Calculated properties

Task: estimate the r2SCAN ΔSCF on r2SCAN+rVV10 geometries result for a C atom (in C12H9Co2O6; bonded to O and Co; C-O 1.23 Å, C-Co 1.66 Å) of reacted dicobalt hexacarbonyl tert-butylacetylene (split into C12H9Co2O6 (on N and Si) and H (on N)) on bare β-Si3N4(0001) (coverage 0.67 per nm²) (remark: its lab check passed, but had no case like this; the surface is metastable, as it has a lower form; other products may be lower; less sure, as electrons probably drifted into a level that the hole pulls down).
Answer: C 1s core ionization energy (relative to the vacuum level of the surface with no adsorbate, calibrated using one experimental peak) 291.86 eV